Compound & Space group & Case & Method & Temperature of its mean structure's first change of symmetry in dynamics under a universal potential [K] \\
\hline
TlFeO2 & Ima2 & temperature: 800 & PET-OMat, by heating in classical dynamics & 100 \\
NpPt$_{2}$Ge$_{2}$ (neptunium platinum germanide) & P2$_{1}$/c & temperature: 1200 & PET-OMat, by heating in classical dynamics & 638 \\